Computed values

tetragonal Hf2RuGe2 (#127)
functional: PBEsol
ΔE_f: -0.73 eV atom⁻¹

PbCd2SnS4 (Pmmm)
functional: SevenNet-l3i5 (machine-learned potential)
ΔE_f: -0.46 eV atom⁻¹

TaCo2Al5 (I4/mmm)
functional: MACE-MPA-0 (machine-learned potential)
ΔE_f: -0.43 eV atom⁻¹

ScTiNi2 (P4/mmm)
functional: RPA@PBEsol
remark: doubtful: it includes the strain energy of another functional's geometry
ΔE_f: -0.41 eV atom⁻¹

Pt3Ti2CuAl6 (Cmmm)
functional: LAK
DOS near E_F (about ±0.4 eV): 0.439 states/eV per atom

tetragonal HfZr4C4P (#139)
functional: PBEsol
ΔE_f: -0.92 eV atom⁻¹

RuCo2Al3 (P4/mmm)
functional: LDA
DOS near E_F (about ±0.2 eV): 0.432 states/eV per atom

orthorhombic Mg2Hg3Se4Te (#44)
functional: HSE06
volume: 29.5 Å³/atom